First-principles data

RPBE//r2SCAN+rVV10 predicts that the etch step *GaF2 + HF(g) → *GaF2-F + H (on 1 N) (HF splitting its H-F bond) on GaN(0001), with three F for every four top Ga atoms (1.05 nm² cell) (remark: not checked against measurements; other bonds change too; the polar slab has an unscreened field; the product isn't quite the equation's) has a reaction energy from the separated reactants to the product of 0.34 eV.
RPBE//r2SCAN+rVV10 gives the reaction O-H* + GeBr4 → O-GeBr3* + HBr (first ligand exchange) on hydroxylated monoclinic-phase HfO<sub>2</sub>(-111) at 2.3 terminal plus 2.3 bridging OH per nm² (periodic cell with a 1.31 nm² cross section) (remark: not checked against measurements) a reaction energy from separated reactants to separated products at the most favorable site found of 0.75 eV.
rev-vdW-DF2 on r2SCAN+rVV10 geometries gives the reaction Hf-O + HBr → Hf-Br + H-O of one molecule with one Hf-O bond in HfSiO<sub>4</sub> with an amorphous structure (r(Hf–O) = 2.01 Å, θ(Hf–O–Si) = 103°, one bond selected for low E<sub>TS</sub>, attacked Hf CN = 6 (O), leaving O CN = 1 (Si) + 1 (Hf)) (remark: the same calculation in r2SCAN+rVV10 missed its lab check on reaction energies; a learned potential made the glass; other bonds change too; the search is unsure in glasses with a metal; the molecule falls apart with no barrier; the attacked bond doesn't fully break) an energy of the product minus that of the free molecule plus the empty glass of -0.61 eV.
RPBE//r2SCAN+rVV10 predicts that the ligand transfer F* + TiCl4 → Cl* + TiFCl3, which hands Cl to a top Zr atom (originally bonded to 5 F and 3 O; already with 2 Cl in place of as many F) on fluorine-terminated m-ZrO<sub>2</sub>(-111) with a F surface density of 18.0 nm⁻² (lateral cell area of 1.33 nm²) (remark: not checked against measurements; other bonds change too; the ligand ends on another atom; the starting surface has a lower form; the surface is metastable, as it has a lower form) has a reaction energy at infinite separation of both reactants and products of 0.48 eV.